rhombohedral KNbO3 (R3m) / HSE / calculated band gap: 3.69 eV
Ba2Sr2Zn4Si3Ge (I4mm) / BLYP (remark: doubtful) / near-Fermi-level density of states (DOS, window half-width ≈ 0.4 eV): 0.199 states/eV per atom
Ca4SbTe2Cl (I4/mmm) / GGA-PBEsol / calculated band gap: 1.04 eV
Zr4NiSn (I422) / vdW-DF3-opt2 / calculated band gap: 0.00 eV